Computed values

compound & symmetry & system & method & remark & formation energy [eV per atom] & measured \\
\hline
hexagonal Co$_{4}$Fe & #187 & - & SevenNet-0 (machine-learned potential) & - & 0.01 & - \\
NbPtAu & Cmcm & - & r²SCAN & - & -0.47 & - \\
orthorhombic InBi$_{3}$Te$_{6}$ & #36 & - & SCAN+rVV10 & doubtful: it includes the strain energy of another functional's geometry & -0.07 & - \\
orthorhombic Au$_{2}$ZnMgRb$_{2}$Te$_{4}$ & #21 & - & GGA-PBEsol & - & -0.59 & - \\
orthorhombic Pd$_{2}$Sr$_{2}$SiGe$_{5}$ & #38 & - & PET-MAD-S 1.6 (machine-learned potential) & - & -0.56 & - \\
orthorhombic InAuSr & #62 & - & DFT-LDA & doubtful: it includes the strain energy of another functional's geometry & -0.70 & - \\
monoclinic Ag$_{6}$Au$_{2}$Mn & #12 & - & HSE & doubtful: it includes the strain energy of another functional's geometry & -0.08 & - \\
orthorhombic HfScGe$_{4}$ & #38 & - & GGA-PBEsol & - & -0.63 & - \\
monoclinic Y$_{6}$BSe$_{3}$S$_{2}$ & #12 & - & MACE-MPA-0 (machine-learned potential) & - & -1.70 & - \\
orthorhombic TiScN & #62 & - & DFT-LDA & doubtful: it includes the strain energy of another functional's geometry & -1.56 & - \\
TaNbAgS4 & P3m1 & sheet, 1 layer & MACE-MPA-0 (machine-learned potential) & doubtful: it includes the strain energy of another functional's geometry & -0.88 & - \\
majindeite (Mo$_{3}$Mg$_{2}$O$_{8}$) & - & - & GGA-PBEsol & doubtful: a label or description may not fit the structure that was computed & -2.25 & - \\
tetragonal Bi$_{4}$ZnMgSr$_{2}$ & #119 & - & GGA-PBEsol & - & -0.55 & - \\
monoclinic UCsO$_{3}$Br & #11 & - & MACE-MPA-0 (machine-learned potential) & - & -2.82 & - \\
tetragonal Pt$_{4}$Ru$_{5}$ & #139 & - & r²SCAN+SOC & doubtful: it includes the strain energy of another functional's geometry & -0.01 & - \\
Zr3Ti3Sn2Pb & P-62m & - & OFR2 & doubtful: it includes the strain energy of another functional's geometry & -0.39 & - \\
orthorhombic CoNbP & #62 & - & SOGGA11 & - & -0.91 & - \\
monoclinic YS$_{2}$ & #12 & - & r²SCAN+SOC & doubtful: it includes the strain energy of another functional's geometry & -2.04 & - \\
tetragonal NbTi$_{2}$C$_{2}$N & #107 & - & r²SCAN & - & -1.23 & - \\
trigonal Ca$_{6}$Sb$_{5}$P & #157 & - & GGA-PBEsol & - & -0.93 & - \\
orthorhombic PtV$_{5}$C$_{2}$ & #71 & - & AM05 & doubtful: it includes the strain energy of another functional's geometry & -0.47 & - \\
orthorhombic Pt$_{3}$Sb$_{2}$ & #72 & - & GGA-PBEsol & - & -0.35 & - \\
orthorhombic AlNi$_{3}$ & #59 & - & MACE-MPA-0 (machine-learned potential) & - & -0.40 & AlNi3 (L1_2, Pm-3m): formation enthalpy = -36.6 kcal/mol \\
tetragonal Ru$_{3}$NbTi$_{2}$ & #123 & - & r²SCAN & - & -0.65 & - \\
hexagonal Au$_{3}$Rh$_{2}$Y$_{3}$ & #189 & - & GGA-PBEsol & - & -0.82 & - \\
Zr2Ti4CrN7 & I4/mmm & - & GGA-PBEsol & not the ground state & -1.67 & - \\
orthorhombic SnCaBaAs$_{2}$ & #36 & - & MACE-MPA-0 (machine-learned potential) & - & -0.87 & - \\
trigonal Ni$_{7}$Fe$_{2}$ & #162 & - & r²SCAN & - & -0.04 & - \\
trigonal Sn$_{4}$CuAuNi$_{2}$ & #164 & - & GAM & doubtful: it includes the strain energy of another functional's geometry & 0.00 & - \\
monoclinic Al$_{6}$RhIr & #12 & - & PET-MAD-S 1.6 (machine-learned potential) & - & -0.73 & - \\
orthorhombic FeTiSi & #62 & - & HSE & doubtful: it includes the strain energy of another functional's geometry & -0.40 & - \\
orthorhombic CrMg$_{2}$SrN$_{4}$ & #31 & - & r²SCAN & - & -0.91 & - \\